Computed values

With LDA, we obtain for the point defect Te_Cl (site 3 of 4) in NaAgCl2 in P2/m (on 1 of 12 sublattice sites) a calculated widest gap near the Fermi level of 1.254 eV and a calculated gap between filled and empty levels of 0.000 eV.
Calculations on the point defect C_N (next to 1 Ge and 2 Sn) in Sn3Ge3N8 in P-6 (on 1 of 16 sublattice sites) with HSE06@PBE yield a calculated widest gap near the Fermi level of 1.747 eV, a calculated gap between filled and empty levels of 1.747 eV, a net spin moment of the cell of 1 μB and a largest spin moment on one atom of 0.241 μB.
Calculations on Al8Se5S3 in P3m1 with r²SCAN0 yield a calculated widest gap near the Fermi level of 2.785 eV and a calculated gap between filled and empty levels of 2.785 eV.
Calculations on the point defect N_O in zirconium oxysulfide in P2_13 (12.5% N doping) with PBE (remark: doubtful: the moment doesn't fit the electron count, so bands are partly filled on this k-mesh) yield a calculated widest gap near the Fermi level of 2.267 eV and a calculated gap between filled and empty levels of 0.000 eV.
With PBEsol, we obtain for GeSiO4 in P2_1/c a calculated widest gap near the Fermi level of 2.849 eV and a calculated gap between filled and empty levels of 2.849 eV.
Calculations on strontium titanate in P4mm (at a (001) biaxial strain of -0.8%) with HSE06 yield a calculated widest gap near the Fermi level of 3.416 eV and a calculated gap between filled and empty levels of 3.416 eV. When unstrained SrTiO3 (Pm-3m) is measured, the band gap is 3.2 eV (bulk).
Calculations on the point defect S_N (next to 2 Ge and 1 Si) in GeSiN2O in Cm (on 1 of 12 sublattice sites) with LDA yield a calculated widest gap near the Fermi level of 2.274 eV and a calculated gap between filled and empty levels of 0.000 eV.
With LDA, we obtain for the point defect Al_Si (site 3 of 8) in 24R-silicon carbide (4.17% Al doping) a calculated widest gap near the Fermi level of 1.330 eV and a calculated gap between filled and empty levels of 0.000 eV. Experiment gives undoped SiC (24R, R3m) a band gap of 2.73 eV (8 K, exciton energy gap).